First-principles data

Compound & Space group & Theory & Remark & Result \\
\hline
tetragonal Ba$_4$SbTe$_2$I & I4/mmm & r2SCAN & - & directional harmonic mean hole mass ⟨1/m$_h$*⟩⁻¹ 0.441 mₑ \\
Sr3VO4 & P2/c & r2SCAN & doubtful & directional harmonic mean hole mass ⟨1/m$_h$*⟩⁻¹ 5.229 mₑ \\
tetragonal silver cadmium gallium selenide (AgCd$_2$GaSe$_4$) & I$\bar{4}$2m & optB88-vdW & doubtful: the gap is so narrow that the bands may be inverted & directional harmonic mean hole mass ⟨1/m$_h$*⟩⁻¹ 0.090 mₑ \\
monoclinic sodium mercury iodide (NaHgI$_3$) & C2/m & PBEsol & - & directional harmonic mean hole mass ⟨1/m$_h$*⟩⁻¹ 0.549 mₑ; Hill shear modulus 3.10 GPa; aggregate Young's modulus Y (VRH) 8.57 GPa; polycrystalline Poisson's ratio ν (Hill average) 0.385; isotropic aggregate V$_P$ 1.796 km/s; polycrystalline transverse sound velocity 0.778 km/s \\
monoclinic Mg$_2$HgZnTe$_3$Se & Pm & LDA & - & directional harmonic mean hole mass ⟨1/m$_h$*⟩⁻¹ 0.535 mₑ; Hill shear modulus 15.68 GPa; aggregate Young's modulus Y (VRH) 42.29 GPa; max. Γ phonon freq. (computed cell) 274.6 1/cm; energy of mixing ΔE$_{mix}$ (reference states: Mg$_2$HgZnTe$_4$ and Mg$_2$HgZnSe$_4$, both in space group Pmm2) 8.010 meV/atom; polycrystalline Poisson's ratio ν (Hill average) 0.348 \\
rhombohedral potassium aluminum sulfide (KAlS$_2$) & R$\bar{3}$m & SCAN & - & directional harmonic mean hole mass ⟨1/m$_h$*⟩⁻¹ 0.778 mₑ \\
orthorhombic BiSbOSe$_2$ & Cmc2$_1$ & r²SCAN+D3(BJ)-ATM & - & directional harmonic mean hole mass ⟨1/m$_h$*⟩⁻¹ 0.505 mₑ \\
orthorhombic Al$_3$PAs$_2$ & Cmc2$_1$ & PBEsol+D3 & - & directional harmonic mean hole mass ⟨1/m$_h$*⟩⁻¹ 0.341 mₑ \\
tetragonal Al$_4$P$_3$As & P$\bar{4}$m2 & r2SCAN & - & directional harmonic mean hole mass ⟨1/m$_h$*⟩⁻¹ 0.365 mₑ \\
rhombohedral Be$_2$Zn$_5$S$_4$Se$_3$ & R3m & PBEsol & - & directional harmonic mean hole mass ⟨1/m$_h$*⟩⁻¹ 0.399 mₑ; Hill shear modulus 35.37 GPa; aggregate Young's modulus Y (VRH) 91.81 GPa; C11 122.5 GPa; C12 53.45 GPa \\
monoclinic BiSbSe$_2$Te & P2$_1$/m & r²SCAN+rVV10 & - & directional harmonic mean hole mass ⟨1/m$_h$*⟩⁻¹ 0.328 mₑ \\
tetragonal calcium zinc selenide (CaZn$_4$Se$_5$) & I$\bar{4}$m2 & r2SCAN & - & directional harmonic mean hole mass ⟨1/m$_h$*⟩⁻¹ 0.744 mₑ \\
orthorhombic rubidium palladium sulfide (Rb$_2$PdS$_2$) & Immm & PBEsol & doubtful & directional harmonic mean hole mass ⟨1/m$_h$*⟩⁻¹ 1.419 mₑ \\
monoclinic rubidium thallium indium oxide (Rb$_3$Tl$_2$InO$_6$) & C2/m & TASK & doubtful & directional harmonic mean hole mass ⟨1/m$_h$*⟩⁻¹ 1.806 mₑ \\
K2LaBiS4 & P2/m & r2SCAN & doubtful & directional harmonic mean hole mass ⟨1/m$_h$*⟩⁻¹ 0.859 mₑ \\
rhombohedral cesium scandium sulfide (CsScS$_2$) & R$\bar{3}$m & TASK & - & directional harmonic mean hole mass ⟨1/m$_h$*⟩⁻¹ 0.602 mₑ \\
ThCs2I4Br2 & No. 12 & r2SCAN & - & directional harmonic mean hole mass ⟨1/m$_h$*⟩⁻¹ 1.496 mₑ; max. Γ phonon freq. (computed cell) 190.6 1/cm; energy of mixing ΔE$_{mix}$ (reference states: Cs$_2$ThI$_6$ and Cs$_2$ThBr$_6$, both in space group P$\bar{3}$m1) 1.442 meV/atom \\
tetragonal Sr$_2$ScO$_3$H & I4mm & TASK & - & directional harmonic mean hole mass ⟨1/m$_h$*⟩⁻¹ 1.686 mₑ \\
AlGaSTe2 & Cc & TASK & - & directional harmonic mean hole mass ⟨1/m$_h$*⟩⁻¹ 0.610 mₑ \\
tetragonal rubidium lithium cadmium sulfide (RbLiCdS$_2$) & I$\bar{4}$m2 & PBEsol & - & directional harmonic mean hole mass ⟨1/m$_h$*⟩⁻¹ 0.685 mₑ; Hill shear modulus 14.45 GPa; aggregate Young's modulus Y (VRH) 36.86 GPa; C11 65.83 GPa; C12 9.99 GPa \\
LiScRhAs & F-43m & LDA+SOC & - & directional harmonic mean hole mass ⟨1/m$_h$*⟩⁻¹ 0.315 mₑ \\
HgMg4STe4 & R3m & r²SCAN+D3(BJ) & - & directional harmonic mean hole mass ⟨1/m$_h$*⟩⁻¹ 0.277 mₑ \\
tetragonal MgYNO & P4/mmm & LDA & doubtful & directional harmonic mean hole mass ⟨1/m$_h$*⟩⁻¹ 0.301 mₑ \\
rhombohedral beryllium cadmium zinc sulfide (BeCd$_2$ZnS$_4$) & R3m & MGGAC & - & directional harmonic mean hole mass ⟨1/m$_h$*⟩⁻¹ 0.589 mₑ \\
trigonal tin platinum sulfide (Sn$_2$PtS$_6$) & P$\bar{3}$m1 & SCAN+rVV10 & - & directional harmonic mean hole mass ⟨1/m$_h$*⟩⁻¹ 1.898 mₑ \\
tetragonal barium lead oxide (Ba$_4$PbO$_5$) & I4 & r2SCAN & doubtful & directional harmonic mean hole mass ⟨1/m$_h$*⟩⁻¹ 1.429 mₑ \\
monoclinic tin titanium sulfide (SnTi$_2$S$_6$) & C2/m & LDA & doubtful: the gap is so narrow that the bands may be inverted & directional harmonic mean hole mass ⟨1/m$_h$*⟩⁻¹ 0.444 mₑ \\
rhombohedral sodium lanthanum thallium iodide (Na$_2$LaTlI$_6$) & R3 & vdW-DF & - & directional harmonic mean hole mass ⟨1/m$_h$*⟩⁻¹ 1.858 mₑ \\
tetragonal Cs$_3$Au$_2$Cl$_2$Br$_3$ & I4/mmm & rMS-RPBEl & - & directional harmonic mean hole mass ⟨1/m$_h$*⟩⁻¹ 2.165 mₑ \\
trigonal Sn$_2$Ge$_4$SeTe$_5$ & P3m1 & LDA & doubtful & directional harmonic mean hole mass ⟨1/m$_h$*⟩⁻¹ 0.085 mₑ \\
tetragonal silver scandium lead oxide (AgScPbO$_4$) & I$\bar{4}$ & PBEsol & doubtful: it relaxed to a cell whose proportions differ from the given one's by over 8% & directional harmonic mean hole mass ⟨1/m$_h$*⟩⁻¹ 3.703 mₑ \\
orthorhombic CdZn$_4$Se$_4$Te & Imm2 & r2SCAN & - & directional harmonic mean hole mass ⟨1/m$_h$*⟩⁻¹ 0.562 mₑ \\